Au3Ag4Ni2In3 (space group P3m1) / PBEsol / N(E) within ~0.4 eV of E$_{F}$: 0.503 states/eV per atom
Hf$_{2}$RuAl$_{3}$ (space group P6$_{3}$/mmc, #194), +1.2% strain applied along the [11$\bar{2}$0] axis / HSE06 / N(E) within ~0.4 eV of E$_{F}$: 0.538 states/eV per atom / total energy per atom referenced to zero strain: 1.309 meV per atom / tension-positive uniaxial stress: 2.249 GPa
Lu$_{6}$Se$_{5}$ (space group C2/m, #12) / PBEsol / N(E) within ~0.4 eV of E$_{F}$: 0.516 states/eV per atom / G$_{Hill}$: 37.03 GPa / VRH Young's modulus: 96.80 GPa / isotropic Poisson ratio (VRH): 0.307 / speed of sound (longitudinal, polycrystalline): 3.701 km/s / v$_{t}$ (polycrystal): 1.953 km/s
PtRhNiAl$_{3}$ (space group I4/mmm, #139) / AM05 / N(E) within ~0.4 eV of E$_{F}$: 0.387 states/eV per atom
ReMo3S6Te2 (space group Imm2), +1.5% isotropic strain within the (010) plane / LDA / N(E) within ~0.4 eV of E$_{F}$: 0.343 states/eV per atom
IrRh2Pt12 (space group I4/m) / vdW-DF3-opt2 / N(E) within ~0.4 eV of E$_{F}$: 1.548 states/eV per atom
ordered Hf$_{3}$Te$_{0.75}$S$_{0.25}$ (space group P1, #1), +1.2% (001) biaxial strain / PBEsol / N(E) within ~0.4 eV of E$_{F}$: 0.694 states/eV per atom / total energy per atom referenced to zero strain: 4.236 meV per atom / average in-plane stress (tensile positive): 2.709 GPa
WCrNi$_{6}$ (space group Pmm2, #25), +1% strain applied along the [010] axis / PBEsol / N(E) within ~0.4 eV of E$_{F}$: 0.956 states/eV per atom / highest spin magnetic moment among all atomic sites: 1.428 μB / total energy per atom referenced to zero strain: 1.156 meV per atom / tension-positive uniaxial stress: 3.157 GPa
CrPd$_{4}$Au$_{3}$ (space group I4/mmm, #139), FM / PBEsol / N(E) within ~0.4 eV of E$_{F}$: 0.802 states/eV per atom / spin polarisation of the electronic states near the Fermi level: 43.84 % / highest spin magnetic moment among all atomic sites: 3.017 μB
Ti$_{2}$TaNbNi$_{2}$Ga$_{10}$ (space group I4/mmm, #139) / PBEsol / N(E) within ~0.4 eV of E$_{F}$: 0.699 states/eV per atom / G$_{Hill}$: 56.95 GPa / VRH Young's modulus: 147.9 GPa / elastic stiffness coefficient c$_{11}$: 230.1 GPa / elastic stiffness coefficient c$_{12}$: 26.13 GPa / elastic stiffness coefficient c$_{13}$: 105.1 GPa
Pd$_{2}$CuPb (space group Pmmn, #59) / LDA / N(E) within ~0.4 eV of E$_{F}$: 0.406 states/eV per atom
Ti$_{3}$NbAl$_{8}$ (space group Cm, #8) / r²SCAN / N(E) within ~0.4 eV of E$_{F}$: 0.405 states/eV per atom
Fe$_{5}$CoGa$_{2}$ (space group Pbam, #55), -0.5% strain applied along the [100] axis / PBEsol / N(E) within ~0.4 eV of E$_{F}$: 0.755 states/eV per atom / spin polarisation of the electronic states near the Fermi level: -50.69 % / highest spin magnetic moment among all atomic sites: 2.398 μB / total energy per atom referenced to zero strain: 0.145 meV per atom / tension-positive uniaxial stress: -0.852 GPa
TiCu3Al8 (space group C222), at 12 GPa / revTPSS / N(E) within ~0.4 eV of E$_{F}$: 0.374 states/eV per atom
Pd$_{2}$AuTl (space group P4/mmm, #123) / r²SCAN / N(E) within ~0.4 eV of E$_{F}$: 0.351 states/eV per atom
Ti$_{3}$Ru$_{4}$Pt$_{2}$Al$_{3}$ (space group P$\bar{3}$m1, #164) / PBEsol (remark: doubtful: the average over energy may be far from the value at the Fermi level itself, and can even change the other way) / N(E) within ~0.4 eV of E$_{F}$: 0.465 states/eV per atom
Ti$_{2}$NbCu$_{12}$ (space group I4/m, #87), at 15 gigapascals / HSE06 / N(E) within ~0.4 eV of E$_{F}$: 0.410 states/eV per atom
Ag3Mn3VS8 (space group R-3m), -0.75% biaxial strain in the (0001) plane / HISS / N(E) within ~0.4 eV of E$_{F}$: 0.105 states/eV per atom / spin polarisation of the electronic states near the Fermi level: 99.91 % / highest spin magnetic moment among all atomic sites: 4.190 μB / total energy per atom referenced to zero strain: 0.579 meV per atom / average in-plane stress (tensile positive): -0.709 GPa
Ti6W5Rh (space group Immm) / PBEsol / N(E) within ~0.4 eV of E$_{F}$: 1.184 states/eV per atom
Pt$_{2}$CoPdNi$_{4}$Si$_{4}$ (space group Amm2, #38), -0.5% (001) biaxial strain / PBEsol / N(E) within ~0.4 eV of E$_{F}$: 0.346 states/eV per atom / total energy per atom referenced to zero strain: 0.607 meV per atom / average in-plane stress (tensile positive): -1.659 GPa
Pt$_{6}$Cu$_{8}$SnPb (space group P$\bar{1}$, #2), -1.5% (001) biaxial strain / BEEF-vdW / N(E) within ~0.4 eV of E$_{F}$: 0.327 states/eV per atom
MnCuCo4Sn2 (space group P4/mmm), +0.75% biaxial strain in the (001) plane / r²SCAN (remark: doubtful: it relaxed to a cell whose proportions differ from the given one's by over 8%) / N(E) within ~0.4 eV of E$_{F}$: 0.626 states/eV per atom / spin polarisation of the electronic states near the Fermi level: -29.82 % / highest spin magnetic moment among all atomic sites: 3.548 μB / total energy per atom referenced to zero strain: 0.688 meV per atom / average in-plane stress (tensile positive): 1.178 GPa
ordered PtSi$_{0.5}$Sn$_{0.5}$ (space group Fdd2, #43), at the lattice parameters of Pt$_{2}$GeSn / PBEsol / N(E) within ~0.4 eV of E$_{F}$: 0.399 states/eV per atom
Pt$_{4}$CoRuCu$_{8}$ (space group P2/m, #10) / SOGGA / N(E) within ~0.4 eV of E$_{F}$: 0.638 states/eV per atom / spin polarisation of the electronic states near the Fermi level: -19.20 % / highest spin magnetic moment among all atomic sites: 1.492 μB